Simulation summary

compound, case, functional, remark, "surface segregation energy referenced to layer 6, negative if favored [eV]", "ΔE_seg from layer 6 to layer 2, negative when the atom prefers layer 2 [eV]", energy change on moving the atom from the sixth layer to the third layer [eV], "segregation energy from the sixth to the fourth atomic layer, negative if favourable [eV]"
(110) face of germanium capped with hydrogen atoms, "neutral Pb atom on Ge's site, surface cell area 1.36 nm²", HSE06-D3(BJ)//r2SCAN+rVV10, r2SCAN+rVV10 missed its lab check, 0.18, -0.05, -0.01, -0.01